DFT results

[DD-PBE0 on HSE06 geometries] rutile GeO₂ in P4₂/mnm, Zn-for-Ge substitution, charge -1, spin 1/2, about D2h symmetry, nucleus: Ge with 6 O at 1.87 to 1.91 Å, 5.32 Å from the atom with the most spin, mean of 4 alike: ⁷³Ge quadrupolar coupling constant = 17.8 MHz, atomic spin population (Voronoi partitioning) = 0.000 electrons